DFT results

r2SCAN+rVV10 with HSE06 band edges run on La2SiO5(100) (P21/c) with a LaMg3(110) (Fm-3m) overlayer, lattice match 2 (remark: this method failed a lab check: a barrier's change between two metals on one substrate) finished: Schottky barrier height for electrons = 1.68 eV, Schottky barrier height for holes = 4.56 eV
r2SCAN+rVV10 with HSE06 band edges run on BaO2(110) (I4/mmm) with a C(0001) (P63/mmc) overlayer (remark: this method failed a lab check: a barrier's change between two metals on one substrate) finished: Schottky barrier height for electrons = 2.73 eV, Schottky barrier height for holes = 1.13 eV